At the optB86b-vdW level, the indium aluminum nitride InAl2N3 (space group Cmc21) shows a calculated widest gap in the density of states around EF of 2.184 eV and a calculated energy gap between occupied and unoccupied states of 2.184 eV.
According to HSE06 hybrid DFT, the scandium gallium aluminum oxide ScGaAl2O6 (space group R3) has a calculated widest gap in the density of states around EF of 6.607 eV and a calculated energy gap between occupied and unoccupied states of 6.607 eV.